[HSE06 ΔSCF] SiO2 on Si(001) (model 3), Si atom (bonded to 1 H at 1.49 Å and 3 Si at 2.31 to 2.33 Å; bonded to the added H; 2.1 Å into the Si from the interface) at a Si vacancy with added H (charge 0; spin moment 1 μB; 3.0 Å into the Si from the interface) in a stack (remark: atoms' shifts narrowly missed their lab check; one small model of the interface; the mean of any spin-split line; atoms move off their sites; the frozen core made Si's shifts 12% too large in test molecules): Si 2p core-level shift relative to the mean binding energy inside defect-free Si = -0.16 eV
[r2SCAN ΔSCF] 4H-SiC in P6_3mc, no. 186, Al-for-Si substitution adjacent to a B-for-C substitution, 4H polytype, charge 0, on the C site with 4 Si at 1.89 Å and the Si site with 4 C at 1.89 to 1.90 Å, atom: Si with 3 C at 1.87 to 1.93 Å and 1 B at 1.93 Å, 1.9 Å from the defect (remark: such values missed their lab check; the frozen core may make Si's shifts 10 to 20% too large): Si 2p XPS chemical shift vs. the equivalent site in the defect-free crystal = -0.50 eV, Si 2p core-level shift with respect to the site-averaged pristine bulk value = -0.48 eV, initial-state component of the silicon 2p XPS chemical shift, referenced to the same crystallographic site in the defect-free host = -0.36 eV, screening contribution to the Si 2p binding-energy shift with respect to the corresponding site in the pristine crystal = -0.14 eV
[HSE06 ΔSCF] SiO2 on the polar faces of 4H-SiC, Si atom (bonded to 3 C at 1.94 to 1.96 Å and 1 Si at 2.59 Å; 1.6 Å from the defect's centre; 0.5 Å into the 4H-SiC from the interface at the Si face (0001) of 4H-SiC) at an O vacancy with added F (charge -1; 0.8 Å into the amorphous SiO2 from the interface at the Si face (0001) of 4H-SiC) in a stack (remark: atoms' shifts narrowly missed their lab check; one small model of the interface; the passivant doesn't stay bonded at the defect; the frozen core made Si's shifts 12% too large in test molecules): XPS binding-energy shift of Si 2p from the same atom's defect-free value = -0.95 eV
[r2SCAN ΔSCF on HSE06 geometries] HfO2/SiO2 on Si0.75Ge0.25(001) strained to Si, Si atom (bonded to 2 H at 1.48 to 1.49 Å, 1 O at 1.64 Å and 1 Ge at 2.38 Å; bonded to the added H; 0.2 Å into the amorphous SiO2 from the Si0.75Ge0.25/SiO2 interface at the channel's lower face) at interstitial H (charge 0; spin moment 1 μB; 1.4 Å into the amorphous SiO2 from the Si0.75Ge0.25/SiO2 interface at the channel's lower face) in a stack (remark: atoms' shifts narrowly missed their lab check; one small model of the interface; the alloy is an ordered stand-in; the mean of any spin-split line; the frozen core made Si's shifts 12% too large in test molecules; includes this model's interface dipole): Si 2p BE shift (reference: mean line position inside defect-free Si0.75Ge0.25) = 1.29 eV
[r2SCAN ΔSCF on HSE06 geometries] Hf0.5Zr0.5O2/SiO2 on Si(001), Si atom (bonded to 1 H at 1.45 Å and 3 O at 1.61 to 1.71 Å; bonded to the added H; 1.2 Å into the amorphous SiO2 from the SiO2/Hf0.5Zr0.5O2 interface nearest the channel's lower face) at interstitial H (charge -1; 2.2 Å into the amorphous SiO2 from the SiO2/Hf0.5Zr0.5O2 interface nearest the channel's lower face) in a stack (remark: atoms' shifts narrowly missed their lab check; one small model of the interface; the frozen core made Si's shifts 12% too large in test molecules; includes this model's interface dipole): Si 2p core-level shift relative to the mean binding energy inside defect-free Si = 2.83 eV
[HSE06 ΔSCF] SiO2 on Si0.75Ge0.25(001) strained to Si, Si atom (bonded to 1 H at 1.57 Å and 3 Si at 2.33 to 2.34 Å; bonded to the added H; 8.7 Å into the Si0.75Ge0.25 from the other interface) at interstitial H (charge +1; 8.1 Å into the Si0.75Ge0.25 from the interface) in a stack (remark: atoms' shifts narrowly missed their lab check; one small model of the interface; the alloy is an ordered stand-in; the frozen core made Si's shifts 12% too large in test molecules): XPS binding-energy shift of Si 2p from the same atom's defect-free value = 0.93 eV
[HSE06 ΔSCF] Si3N4 on Si(111), Si atom (bonded to 2 N at 1.76 to 1.79 Å and 2 Si at 2.32 to 2.52 Å; 1.1 Å from the defect's centre; 2.4 Å into the amorphous Si3N4 from the interface) at an N vacancy (charge -1; 2.2 Å into the amorphous Si3N4 from the interface) in a stack (remark: atoms' shifts narrowly missed their lab check; one small model of the interface; the frozen core made Si's shifts 12% too large in test molecules; includes this model's interface dipole): Si 2p core-level shift relative to the mean binding energy inside defect-free Si = 1.20 eV
[r2SCAN ΔSCF on HSE06 geometries] amorphous Al2O3 on amorphous SiO2, Si atom (bonded to 3 O at 1.63 to 1.67 Å and 1 Si at 2.37 Å; 1.4 Å from the defect's centre; 2.5 Å into the amorphous SiO2 from the interface) at an O vacancy (charge 0; 3.1 Å into the amorphous SiO2 from the interface) in a stack (remark: atoms' shifts narrowly missed their lab check; one small model of the interface; the frozen core made Si's shifts 12% too large in test molecules): XPS binding-energy shift of Si 2p from the same atom's defect-free value = -0.69 eV
[PBEsol ΔSCF on HSE06 geometries] amorphous HfO2 on an amorphous SiO2 substrate, Si atom (bonded to 1 H at 1.49 Å and 3 O at 1.60 to 1.63 Å; bonded to the added H; 1.3 Å into the amorphous SiO2 from the interface) at an O vacancy with added H (charge +1; at the interface) in a stack (remark: atoms' shifts narrowly missed their lab check; one small model of the interface; the frozen core made Si's shifts 12% too large in test molecules): XPS binding-energy shift of Si 2p from the same atom's defect-free value = 0.61 eV, initial-state component of the Si 2p CLS vs. the same atom in the defect-free cell = 0.69 eV, final-state (screening) contribution to the Si 2p binding energy shift relative to the same atom in the defect-free structure = -0.08 eV
[PBEsol ΔSCF on r2SCAN geometries] rhombohedral LaAlO3 in R-3c, no. 167, Si-for-Al substitution adjacent to a missing Al atom, charge -2, atom: Si with 6 O at 1.71 to 1.84 Å, part of the defect (remark: such values missed their lab check; the frozen core may make Si's shifts 10 to 20% too large): Si 2p XPS chemical shift vs. Si on the Al site (q = +1) = -0.53 eV
[r2SCAN ΔSCF on HSE06 geometries] Si4O5N2 on Si(001), Si atom (bonded to 1 N at 1.74 Å and 3 Si at 2.34 to 2.51 Å; bonded to the added N; 1.1 Å into the Si from the interface) at an O vacancy with added NH (charge 0; 0.2 Å into the amorphous Si4O5N2 from the interface) in a stack (remark: atoms' shifts narrowly missed their lab check; one small model of the interface; the frozen core made Si's shifts 12% too large in test molecules): XPS binding-energy shift of Si 2p from the same atom's defect-free value = -0.42 eV
[HSE06 ΔSCF] Si2N2O/Si(001), Si atom (bonded to 1 F at 1.57 Å, 1 O at 1.66 Å and 2 N at 1.69 to 1.74 Å; bonded to the added F; 3.4 Å into the amorphous Si2N2O from the interface) at a Si dangling bond (backed by two N and one O) with added F (charge 0; 3.2 Å into the amorphous Si2N2O from the interface) in a stack (remark: atoms' shifts narrowly missed their lab check; one small model of the interface; the frozen core made Si's shifts 12% too large in test molecules; includes this model's interface dipole): Si 2p core-level shift relative to the mean binding energy inside defect-free Si = 3.54 eV